{"compound": "stannous bromide", "space_group": "P-3m1", "system": "free-standing 2D crystal, 1 monolayer", "method": "rev-vdW-DF2", "EA [eV]": 4.43}
{"compound": "BaBe2N2", "space_group": "I4/mcm", "system": "(101) surface, 9.3-Å-thick slab", "method": "r²SCAN+rVV10", "EA [eV]": 1.47}
{"compound": "Sn2Te5", "space_group": "C2/m", "system": "(100) surface, 11.7 Å film", "method": "DFT-LDA", "EA [eV]": 4.02}
{"compound": "Ca2ZrO4", "space_group": "Pbam", "system": "(100) surface, 5.7 Å film", "method": "r²SCAN+D3(BJ)-ATM", "EA [eV]": 2.87}